Crystal & Symmetry & System & Functional & Atomic volume [Å^3/atom] \\
\hline
Cr$_{4}$AlCuS$_{8}$ & F-43m & uniaxial strain ε = +1% along [111] & SevenNet-0 (machine-learned potential) & 17.7 \\
Ge$_{2}$CO$_{2}$ & I-4m2 & (001) biaxial strain, ε = -2% & LDA & 11.2 \\
CuFeCoAu & Pmm2 & - & PBE & 13.4 \\
Na$_{3}$ClI$_{2}$ & P-3m1 & (0001) biaxial strain, ε = +1.5% & SevenNet-0 (machine-learned potential) & 31.0 \\